First-principles data

[r2SCAN+rVV10] C₂H₄ on an a-SiO₂ surface with an OH density of 4.1 nm⁻², 0.69 intact molecules per nm² (remark: one small patch, and a learned potential made the glass; the surface is metastable, as it has a lower form; at best metastable, as a reacted form is lower in r2SCAN+rVV10): d_min(C_ads···H_surf), nonbonded = 2.29 Å, largest C-C bond length change, adsorbed minus free molecule = 0.004 Å, largest C-H bond length change upon adsorption = 0.001 Å
[r2SCAN+rVV10] CO on the 2×1 Si(100) surface, each dimer half NH₂- and half H-terminated, with the NH₂ ends all on one side of the row, 0.85 intact molecules per nm² (remark: at best metastable, as a reacted form is lower in r2SCAN+rVV10): d_min(C_ads···H_surf), nonbonded = 2.44 Å, largest C-O bond length change upon adsorption = 0.000 Å